- Pm-3m YPt3(111) on Fm-3m SrS(100): r2SCAN+rVV10 shortest distance across the interface 2.48 Å, interfacial dipole energy 1.75 eV
- β-TeO$_{3}$ (10$\bar{1}$1)/cubic Si (111): r2SCAN+rVV10 shortest distance across the interface 1.60 Å